DFT results

a 5-atom Mo cluster on bare IrO2(110), lowest heaped or upright form / r2SCAN+rVV10 (remark: the thin slab distorts) / shortest Mo-Mo distance within the cluster 2.30 Å / shortest distance to a surface O atom 1.95 Å / net Bader charge on the cluster 3.62 e / net Hirshfeld spin moment on the cluster 1.7 μB / adhesion energy against the free cluster frozen in this shape (positive if bound) 17.21 eV